1. amorphous GaZnO_x (Ga/Zn = 5/1), O atom (bonded to 2 Ga and 1 Zn; 2.94 Å from the defect) at an O vacancy holding one H (charge -1; as H on metal; the missing O was bonded to 3 Ga; nearest metals Ga at 1.8 Å, Ga at 1.8 Å, Ga at 1.9 Å, Zn at 3.6 Å and Ga at 3.6 Å): r²SCAN (remark: not checked against measurements; a learned potential made the glass; metals trap two of the electrons; without the cell's charged background, about 0.2 eV higher per unit of positive charge; with the core hole its sign may differ) O 1s binding energy shift without final-state effects, relative to the O average in the defect-free film -0.76 eV, O 1s BE shift (initial state only, same atom, defective minus pristine) -0.27 eV